Calculated properties

Crystal; System; Functional; Remark; Energy of substitutional N relative to the lowest-energy N configuration there [eV]; Energy of N in the interstitial position above its ground-state configuration there [eV]
N diffusion along the coincidence interface of Ir(111) with two sheets of graphene; 13:16 interface supercell, layers twisted by 13.9°, graphene lattice strained -0.5% and -0.5%; r2SCAN+rVV10; "the same calculation in r2SCAN missed its lab check; an idealized interface"; 1.41; 0.00